Simulation summary

* cubic yttria [Ia-3], cobalt-on-yttrium substitution (Co_Y), Y site with O coordination number 6 and average bond distance 2.28 Å, supercell moment 6 μB for charge +2, 5 μB for charge +1, metastable atomic arrangement for charge +1: HISS (remark: the same atoms are lower as another defect; the spin is unsure; a lower electronic state was found; the host also self-traps holes; such barriers missed their lab check, and real ones can be far lower) classical h⁺ capture barrier (CCD curve crossing, q_initial = +1) 0.00 eV, Marcus barrier for hole capture in charge state +1 0.00 eV
* layered hexagonal (held flat) AlN with Mg on 12.5% of the cation sites and Hf on 12.5% of the cation sites, with the dopants confined to every second basal plane, Al36Mg6Hf6N48 supercell, zero stress: HSE06 on r2SCAN+rVV10 geometries (remark: not checked against measurements) VBM relative to wurtzite, aligned at the anions 0.46 eV, shift of the conduction band minimum from its wurtzite-phase value, referenced to the anions -0.52 eV
* the aqueous cleavage of the Si-N bond of Si(OH)2F-NHSiH3 (a cluster model of silicon nitride) by HF with H3PO4, 3 further explicit waters, etchant at 1 mol/L, its parts already together, associative path: LC-ωPBE-D3(BJ)/SMD//B3LYP-D4 (remark: this method missed its lab check) relative Gibbs energy of the pre-reactive complex (25 °C, separated reactants as zero) 12.0 kJ mol⁻¹, ΔG‡(TS1) vs. separated reactants (Si–O formation, 25 °C) 46.9 kJ mol⁻¹, relative Gibbs energy of intermediate 1 (adduct, 25 °C, separated reactants = 0) -0.5 kJ mol⁻¹, ΔG‡ of TS2 (Si–F bond making with H transfer, 25 °C) measured from the separated reactants 43.2 kJ mol⁻¹, free energy of intermediate 2 (an adduct) with respect to the isolated reactants at 25 °C -15.9 kJ mol⁻¹, free energy of the third transition state (Si-O bond breaking) with respect to the isolated reactants at 25 °C 9.1 kJ mol⁻¹
* β-gallium(III) oxide, zinc-carbon pair (Zn_Ga–C_O), charge 0, spin 1/2, on the Ga site with 4 O at a mean 1.84 Å and the O site with 3 Ga at a mean 1.87 Å, about C1 symmetry, nucleus: Ga with 4 O at 1.92 to 2.18 Å and 1 C at 2.00 Å, 2.0 Å from the atom with the most spin: DD-PBE0 on HSE06 geometries nuclear quadrupole coupling constant (NQCC) of gallium-69 -42.1 MHz, integrated spin magnetization in the atom's Voronoi volume 0.003 electrons